DFT results

| Compound | Space group | Functional | Remark | Formation energy from the elements [eV per atom] |
|---|---|---|---|---|
| rhombohedral NaLiSn2Cl6 | #146 | DFT (r2SCAN) | - | -1.5 |
| monoclinic Li2Al2Se3Te | #5 | SCAN | doubtful: it includes the strain energy of another functional's geometry | -1.1 |
| orthorhombic PdPtSn2 | #31 | hybrid DFT (HSE06) | - | -0.7 |
| hexagonal Zr3PtNi2Zn3 | #189 | AM05 | - | -0.6 |
| NbRu2CN2 | Amm2 | DFT (r2SCAN) | - | 0.0 |
| monoclinic HfTiSe4 | #15 | TPSS | doubtful: it includes the strain energy of another functional's geometry | -1.3 |
| rhombohedral GeSn5C2 | #160 | DFT-PBEsol | - | 0.5 |
| triclinic MgCd3Hg2Se2Te4 | #1 | DFT (r2SCAN) | - | -0.6 |
| K2NaInF6 | Fm-3m | DFT-PBEsol | - | -2.7 |
| monoclinic PtSSe | #12 | DFT (LDA) | doubtful: it includes the strain energy of another functional's geometry | -0.4 |
| tetragonal TiV3NiZn | #139 | DFT (LDA) | doubtful: it includes the strain energy of another functional's geometry | -0.1 |
| Ta4VN5 | P-6m2 | OFR2 | - | -1.4 |